DFT results

InPbBi in Pnma by MACE-MPA-0 (machine-learned potential) (remark: without LO-TO splitting) → highest Γ-point phonon frequency 79 1/cm
BaPbIn4O8 in Pm by SevenNet-l3i5 (machine-learned potential) (remark: without LO-TO splitting) → highest Γ-point phonon frequency 622 1/cm
Hf₂Ta₇C₆ in P1 by PET-OMAD-S (machine-learned potential) (remark: without LO-TO splitting) → highest Γ-point phonon frequency 672 1/cm
Eu2In6Cd in P-3m1 by MACE-MPA-0 (machine-learned potential) (remark: without LO-TO splitting) → highest Γ-point phonon frequency 143 1/cm